Simulation summary

1. monoclinic ZrO2 (P21/c), interstitial C, net spin 1 μB at charge +3 and 0 μB at charge +2, in a metastable form at charge +2: HISS (remark: one charge is never the lowest (negative U); such values missed their lab check) vertical PL energy, conduction band electron captured by the defect at q = +3 1.04 eV, vertical optical transition energy for electron ionization at q = +2 4.93 eV
2. Bi adatom on Rh(110): transition-state theory on r2SCAN+rVV10 with PBEsol's prefactor (remark: this method missed its lab check on barriers; the slab's magnetism may be an artefact; the prefactor is assumed, and may be tenfold off) exchange rate per path with a surface atom at 25 °C 9.7e-08 s⁻¹, exchange rate per path with a surface atom at 100 °C 0.00067 s⁻¹, exchange rate per path with a surface atom at 250 °C 16 s⁻¹, exchange rate per path with a surface atom at 400 °C 4200 s⁻¹
3. interstitial-type F defect near the boundary of non-crystalline Al2O3 on non-crystalline InGaZn4O7, 0.3 Å into amorphous Al2O3 from interface 1, bonded to 2 Al at charge +3 and to 1 Al + 1 Zn at charge -1: HISS (remark: one site in one model; a metastable level in HSE06; the same calculation in HSE06 missed its lab check) (0/-1) charge transition level above the a-InGaZn4O7 VBM 1.29 eV
4. 1L-PtSe2 on polar 1L-Al2Se3 (α-In2Se3 type), 1x1 on 1x1, misfit strain in the polar layer, its P away from PtSe2, 6-coordinate side at the interface: HSE06 on r2SCAN+rVV10 geometries (remark: not checked against measurements) energy of the valence band top at the Gamma point measured from the vacuum level above -6.104 eV, layer-projected weight of the valence band maximum (VBM) on layer 1 from the bottom 0.00 %, layer-projected weight of the valence band maximum (VBM) on layer 2 from the bottom 100 %, vacuum-aligned CBM at M (top-side vacuum reference) -4.842 eV, fraction of the CBM state localized on layer 1 from the bottom 98 %, fraction of the CBM state localized on layer 2 from the bottom 2 %